formula, space group, case, theory, computed band gap [eV], experimental value
tetragonal intermetallic HfPd2In, "P4/mmm, tetragonal", -, HSEsol+SOC, 0.00, "HfPd2In (Heusler, Fm-3m): band gap = 0 eV (a metal, no gap)"
orthorhombic intermetallic Ni5In3, "Cmmm, orthorhombic", "biaxial ε_∥ = +1.6%, (010) plane", N12, 0.00, -
orthorhombic titanium vanadium silicide Ti2VSi3, "Amm2, orthorhombic", -, r2SCAN meta-GGA, 0.00, -
monoclinic C6H8Cl2N2Ni, "P2/c, monoclinic", under an applied pressure of 4.5 GPa, B3LYP, 3.60, -